Calculated properties

Q: What does PBEsol give for a Pd monomer at a close-packed step on V(110) (remark: the same calculation in r2SCAN+rVV10 missed its lab check on metal adatoms)?
A: The adsorption energy at the step's foot, from the free atom (negative if bound) is -5.651 eV.

Q: What does HSE06 on r²SCAN geometries give for an O atom (bonded to 2 Ga and 2 Zn; 3.49 Å from the defect) at an O vacancy holding one H (charge +1; as H on metal; the missing O was bonded to 2 Ga and 1 Zn; nearest metals Ga at 1.6 Å, Zn at 2.6 Å, Ga at 2.7 Å, Ga at 2.9 Å and Ga at 3.1 Å) in a-InGaZnO (In:Ga:Zn = 1:2:1) (remark: such values missed their lab check; a learned potential made the glass)?
A: The quadrupole coupling C_Q of ¹⁷O is -3.31 MHz.